First-principles data

HSE06-D3(BJ)//r²SCAN+rVV10 predicts that Mo(CO)6 adsorbed on a full inhibitor layer of trimethoxy(propyl)silane (bound by Si(nPr)(OMe)3 + H* → SiC5H13O2* + CH4O; 2.8 per nm²), less one molecule per cell, on amorphous SiO2 with 4.1 OH/nm² (supercell area of 1.45 nm²) (remark: not checked against measurements; one patch of a glass that a learned potential made; the slab has a lower form) has an adsorption energy for molecular (undissociated) adsorption, negative if favourable of -0.75 eV.

rev-vdW-DF2//r²SCAN+rVV10 predicts that tetrakis(dimethylamido)hafnium adsorbed on a full inhibitor layer of CF3COOH (bound by CF3COOH → C2O2F3* + ½ H2; 6.3 per nm²), less one molecule per cell, on bare Ru(0001) (1.57 nm² cell) (remark: not checked against measurements; the adsorbed precursor is ionized, so this holds only at about one per cell) has an adsorption energy for molecular (undissociated) adsorption, negative if favourable of -0.76 eV.

rev-vdW-DF2//r²SCAN+rVV10 gives MoCl5 adsorbed on a full inhibitor layer of 1,3-diisopropylimidazol-2-ylidene (bound by IiPr → C9H15N2* + ½ H2; 1.3 per nm²) on clean W(110) surface (supercell area of 1.48 nm²) (remark: not checked against measurements; the inhibitors move aside, over an unknown barrier) an adsorption energy for molecular (undissociated) adsorption, negative if favourable of -5.68 eV.

optB88-vdW//r²SCAN+rVV10 predicts that Si3H8 adsorbed on amorphous Si3N4 with 4.3 NH2 and 4.3 NH per nm² (1.16 nm² cell) (remark: not checked against measurements; one patch of a glass that a learned potential made; the slab has a lower form) has an adsorption energy for molecular (undissociated) adsorption, negative if favourable of -0.70 eV.